bulk GaP (F-43m) in which Sn substitutes for 6.25% of the Ga (N_Sn = 1.5×10²¹ cm⁻³) (periodic neutral impurities, r2SCAN lattice of the undoped host, spin-orbit coupling neglected) was studied in DFT-r2SCAN (remark: not checked against measurements), where its energy separation of the L valley from the lowest conduction band minimum in the undoped crystal equals 0.186 eV, its shift of the L-point conduction band valley relative to EC after doping equals 0.013 eV, its CBM-referenced Gamma-valley energy of the dopant-free host equals 0.485 eV and its doping-induced shift of the Γ valley relative to the conduction band edge equals 0.009 eV.

Within LAK on r²SCAN geometries, GaAs (F-43m) with Sc on 6.25% of the Ga sites (1.4×10²¹ cm⁻³) (periodic array of neutral dopants, at the undoped r2SCAN lattice, no spin-orbit coupling) (remark: not checked against measurements) is found to have an energy separation of the L valley from the lowest conduction band minimum in the undoped crystal of 0.276 eV and a shift of the L-point conduction band valley relative to EC after doping of -0.089 eV.

GaSb (F-43m) with O on 1.56% of the Sb sites (2.7×10²⁰ cm⁻³) (periodic array of neutral dopants, at the undoped r2SCAN+rVV10 lattice, site symmetry 3m, no spin-orbit coupling) was studied in LAK on r²SCAN geometries (remark: not checked against measurements; another form is close in energy, and other methods may prefer it), where its energy separation of the L valley from the lowest conduction band minimum in the undoped crystal equals 0.129 eV and its position of the conduction band's Δ minimum (k = 0.81 ΓX) with respect to Ec before doping equals 0.464 eV.